DFT results

HISS predicts that N on O's site with added H near the interface of amorphous Al2O3 on amorphous InGaZnO4 (2.5 Å into the amorphous InGaZnO4 from interface 1) (remark: one site in one model; the passivant doesn't stay bonded at the defect; includes a wider rearrangement of the stack; the same calculation in HSE06 missed its lab check) has an E_t − E_v (+4/0), a-InGaZnO4 of 2.17 eV.
HSE06 predicts that oxygen vacancy near the a-SiO2/a-InGaZnO4 interface (3.3 Å deep in a-InGaZnO4, measured from interface 1) (remark: one site in one model; one charge is only metastable; the glass itself may hold the carrier; includes a wider rearrangement of the stack; a lower structure may be missing; this method missed its lab check) has an E_t − E_v (+2/+1), a-InGaZnO4 of 3.10 eV and an E_t − E_v (+2/0), a-InGaZnO4 of 2.88 eV.